Simulation summary

Calculations on Cu2AlBSe4 [I-4] with DFT-HSE06 yield a theoretical band gap of 2.64 eV.
Calculations on MgCdS<sub>2</sub> [P-4m2] with DFT-HSE06 yield a theoretical maximum gap around the Fermi energy of 3.003 eV and a theoretical energy separation between the highest filled and lowest empty states of 3.003 eV.
Calculations on Ga substituting for Ti in alpha-Ti [P63/mmc] (2.08% Ga) with DFT-PBEsol yield an electronic DOS in a window of about ±0.4 eV centered on the Fermi energy of 1.247 states/eV per atom.
Calculations on Fe3Al2Si3 [P-1] with SevenNet-0 (machine-learned potential) yield an E<sub>form</sub> of -0.52 eV/atom.
Calculations on La<sub>3</sub>Ag<sub>3</sub>In [P-1] with SevenNet-0 (machine-learned potential) yield an isotropic shear modulus μ (Hill approximation) of 8.68 GPa, a polycrystalline Young's modulus (Hill) of 24.60 GPa, a ν<sub>VRH</sub> of 0.418, a polycrystalline longitudinal sound velocity of 2.937 km/s, a transverse sound velocity v<sub>t</sub> of the polycrystalline aggregate of 1.103 km/s and a Debye temperature from elastic wave velocities of 122.1 K.
With mBEEF, we obtain for a (1 0 0) slab of MoPtNi<sub>2</sub> [I4/mmm] (d<sub>slab</sub> = 7.5 Å) (remark: doubtful: it includes the strain energy of another functional's geometry) a surface formation energy of 2.50 J/m².
With OFR2, we obtain for W<sub>3</sub>MoN<sub>4</sub> [Pmn2<sub>1</sub>] an electronic DOS in a window of about ±0.4 eV centered on the Fermi energy of 0.528 states/eV per atom.
Calculations on a neutral niobium monovacancy (VNb) (5-fold site) in Nb<sub>6</sub>Si<sub>5</sub> [C2/c] (Si-rich limit, 44-atom supercell) with DFT-HSE06 (remark: doubtful: it includes the strain energy of another functional's geometry) yield an energy of formation of 1.61 eV.